{"compound": "clean Si-Co-Si trilayer-terminated CoSi₂(111)", "system": "surface Si atom (bonded to 3 Co and 3 Si, and to O of the adsorbate; level with the adsorbate-free surface's top heavy atom) beside intact adsorbed Si(OEt)4, surface coverage 0.91 nm⁻²", "method": "r²SCAN ΔSCF on r²SCAN+rVV10 geometries", "remark": "its lab check passed, but had no case like this", "binding energy Eb of the silicon 2p3/2 level with respect to the Fermi energy after calibration to one experimental line [eV]": 99.78, "Si 2p3/2 core-level shift with respect to the substrate line [eV]": 0.39, "Si 2p3/2 CLS in the initial-state approximation, relative to the substrate peak [eV]": 0.36, "screening component of the substrate-referenced silicon 2p3/2 binding-energy shift [eV]": 0.03}
{"compound": "clean (101̄0)-oriented GaN surface", "system": "Si atom (in C3H9Si; bonded to 3 C, and to N of the surface) of the adsorbed product of the step SiMe3(NMe2) → SiMe3* + NMe2*, surface coverage 1.01 nm⁻²", "method": "HSE06 ΔSCF on r²SCAN+rVV10 geometries", "remark": "its lab check passed, but had no case like this; the product may have lower forms", "Si 2p3/2 core-electron binding energy (CEBE) from the adsorbate-free substrate's vacuum level on a scale anchored to one measured line [eV]": 105.46}
{"compound": "α-cristobalite SiO2(101) with 4.9 single silanols per nm²", "system": "Si atom (bonded to 2 H, and to O of the surface) of intact adsorbed SiH2, coverage 0.61 per nm²", "method": "r²SCAN ΔSCF on r²SCAN+rVV10 geometries", "remark": "its lab check passed, but had no case like this; at best metastable, as a reacted form is lower", "Si 2p3/2 core-electron binding energy (CEBE) from the adsorbate-free substrate's vacuum level on a scale anchored to one measured line [eV]": 106.05, "Si 2p3/2 core-level shift with respect to the substrate line [eV]": -2.59, "Si 2p3/2 CLS in the initial-state approximation, relative to the substrate peak [eV]": -2.19, "screening component of the substrate-referenced silicon 2p3/2 binding-energy shift [eV]": -0.40}
{"compound": "Si(100)-2×1 surface saturated with H–Si–Si–OH dimers, all oriented the same way within a row", "system": "surface Si atom (bonded to H and 2 Si, and to C of the adsorbate; 1.4 Å below the adsorbate-free surface's top heavy atom) beside reacted acetylacetone (enol) (inserted into a surface Si-Si bond), surface coverage 0.85 nm⁻²", "method": "PBEsol ΔSCF on r²SCAN+rVV10 geometries", "remark": "other products may be lower", "Si 2p3/2 core-electron binding energy (CEBE) from the adsorbate-free substrate's vacuum level on a scale anchored to one measured line [eV]": 104.08, "Si 2p3/2 core-level shift with respect to the substrate line [eV]": 0.37}
{"compound": "hydroxylated monoclinic ZrO2(-111), with 4.5 bridging OH per nm²", "system": "Si atom (bonded to N and 3 C) of intact adsorbed SiMe3(NMe2), coverage 0.75 per nm²", "method": "HSE06 ΔSCF on r²SCAN+rVV10 geometries", "remark": "its lab check passed, but had no case like this; a bond of the surface opens", "Si 2p3/2 core-electron binding energy (CEBE) from the adsorbate-free substrate's vacuum level on a scale anchored to one measured line [eV]": 105.66}
{"compound": "Si₀.₅Ge₀.₅(100) passivated with OH on the Si end and H on the Ge end of every dimer, switching sides from one dimer to the next in the row", "system": "surface Si atom (bonded to O, 2 Si and Ge; 1.6 Å below the surface's top heavy atom)", "method": "r²SCAN ΔSCF on r²SCAN+rVV10 geometries", "remark": "one random arrangement of the alloy", "Si 2p3/2 BE (vs. E_vac, one-point calibration to experiment) [eV]": 104.51, "Si 2p3/2 core-level shift with respect to the substrate line [eV]": 0.87, "Si 2p3/2 CLS in the initial-state approximation, relative to the substrate peak [eV]": 0.46, "screening component of the substrate-referenced silicon 2p3/2 binding-energy shift [eV]": 0.41}
{"compound": "bare β-Si3N4(0001)", "system": "surface Si atom (bonded to 3 N, and to F of the adsorbate; 0.2 Å below the adsorbate-free surface's top heavy atom; one of 3 alike) beside reacted WF6 (split into F4W (on N and Si) and 2 × F (on Si)), coverage 0.67 per nm²", "method": "r²SCAN ΔSCF on r²SCAN+rVV10 geometries", "remark": "its lab check passed, but had no case like this; the surface is metastable, as it has a lower form; other products may be lower", "Si 2p3/2 core-electron binding energy (CEBE) from the adsorbate-free substrate's vacuum level on a scale anchored to one measured line [eV]": 107.40, "Si 2p3/2 core-level shift with respect to the substrate line [eV]": 0.59, "Si 2p3/2 CLS in the initial-state approximation, relative to the substrate peak [eV]": 0.27, "screening component of the substrate-referenced silicon 2p3/2 binding-energy shift [eV]": 0.32}
{"compound": "clean (110)-oriented NiAl surface", "system": "Si atom (bonded to 4 F, and to Ni of the surface) of intact adsorbed SiF4, surface coverage 1.08 nm⁻²", "method": "PBEsol ΔSCF on r²SCAN+rVV10 geometries", "remark": "its lab check passed, but had no case like this; partly dissociated, with a bond stretched by over 18%", "binding energy Eb of the silicon 2p3/2 level with respect to the Fermi energy after calibration to one experimental line [eV]": 101.98}
{"compound": "amorphous Al₂O₃ surface at a coverage of 7.2 OH per nm²", "system": "Si atom (in CH3Cl2Si; bonded to C and 2 Cl, and to O of the surface) of reacted SiMeCl3 (split into CH3Cl2Si (on O) and Cl (with no bond to the surface)), surface coverage 0.90 nm⁻²", "method": "PBEsol ΔSCF on r²SCAN+rVV10 geometries", "remark": "its lab check passed, but had no case like this; one small patch, and a learned potential made the glass; the surface is metastable, as it has a lower form; other products may be lower", "Si 2p3/2 core-electron binding energy (CEBE) from the adsorbate-free substrate's vacuum level on a scale anchored to one measured line [eV]": 107.44}
{"compound": "(2×2)-O_fcc/Ir(111) at θ_O = 0.25", "system": "Si atom (in C6H14NSi; bonded to N, and to O and 2 Ir of the surface) of reacted SiH3(NiPr2) (split into C6H14NSi (on Ir and O), 2 × H (on Ir) and OH (with O from the slab, with no bond to the surface)), surface coverage 0.98 nm⁻²", "method": "RPBE ΔSCF on r²SCAN+rVV10 geometries", "remark": "its lab check passed, but had no case like this; other products may be lower", "binding energy Eb of the silicon 2p3/2 level with respect to the Fermi energy after calibration to one experimental line [eV]": 100.53}
{"compound": "bare NiSi(010), in the setting Pnma, whose b is the shortest axis", "system": "surface Si atom (bonded to 4 Ni and Si, and to Al of the adsorbate; 0.1 Å above the adsorbate-free surface's top heavy atom; one of 2 alike) beside reacted AlHMe2 (split into CH4Al (on Ni and Si) and CH3 (on Si)), coverage 0.89 per nm²", "method": "PBEsol ΔSCF on r²SCAN+rVV10 geometries", "remark": "its lab check passed, but had no case like this; the thin slab distorts; the surface is metastable, as it has a lower form; other products may be lower", "binding energy Eb of the silicon 2p3/2 level with respect to the Fermi energy after calibration to one experimental line [eV]": 99.02, "Si 2p3/2 core-level shift with respect to the substrate line [eV]": -0.74}
{"compound": "clean Cu(111)", "system": "Si atom (in SiH3; bonded to 3 H, and to 3 Cu of the surface) of the adsorbed product of the step SiH4 → SiH3* + H*, surface coverage 1.14 nm⁻²", "method": "RPBE ΔSCF on r²SCAN+rVV10 geometries", "remark": "its lab check passed, but had no case like this; the product may have lower forms", "binding energy Eb of the silicon 2p3/2 level with respect to the Fermi energy after calibration to one experimental line [eV]": 99.65}
{"compound": "clean W(110)", "system": "Si atom (in C3H9Si; bonded to 3 C, and to 3 W of the surface) of reacted SiMe3Cl (split into C3H9Si (on W) and Cl (on W)), surface coverage 0.88 nm⁻²", "method": "RPBE ΔSCF on r²SCAN+rVV10 geometries", "remark": "its lab check passed, but had no case like this; other products may be lower", "binding energy Eb of the silicon 2p3/2 level with respect to the Fermi energy after calibration to one experimental line [eV]": 99.91}
{"compound": "Ru(0001) surface with a 1/4 ML p(2×2) oxygen adlayer in hcp hollow sites", "system": "Si atom (bonded to 4 C) of intact adsorbed SiMe4, surface coverage 0.99 nm⁻²", "method": "PBEsol ΔSCF on r²SCAN+rVV10 geometries", "remark": "its lab check passed, but had no case like this; the hole is probably overscreened in this small cell", "binding energy Eb of the silicon 2p3/2 level with respect to the Fermi energy after calibration to one experimental line [eV]": 99.94}
{"compound": "clean (110)-oriented RuAl surface", "system": "Si atom (in ClSi; bonded to Cl, and to 2 Ru and Al of the surface) of reacted SiCl2 (split into ClSi (on Al and Ru) and Cl (on Al and Ru)), surface coverage 1.00 nm⁻²", "method": "PBEsol ΔSCF on r²SCAN+rVV10 geometries", "remark": "its lab check passed, but had no case like this; other products may be lower", "binding energy Eb of the silicon 2p3/2 level with respect to the Fermi energy after calibration to one experimental line [eV]": 99.78}
{"compound": "clean Mo(110)", "system": "Si atom (in C5H13O2Si; bonded to 2 O and C, and to 2 Mo of the surface) of reacted Si(nPr)(OMe)3 (split into C5H13O2Si (on Mo) and CH3O (on Mo)), surface coverage 0.65 nm⁻²", "method": "r²SCAN ΔSCF on r²SCAN+rVV10 geometries", "remark": "its lab check passed, but had no case like this; other products may be lower", "binding energy Eb of the silicon 2p3/2 level with respect to the Fermi energy after calibration to one experimental line [eV]": 100.87}